RuSi (Pm-3m) (compressed along the [100] axis, cell otherwise free to relax) was studied in PBEsol (remark: not checked against measurements; in r2SCAN an instability sets in before the peak), where its ideal strength in compression (first peak of true stress vs. strain) equals 96.8 GPa and its compressive engineering strain at peak stress equals 16 %.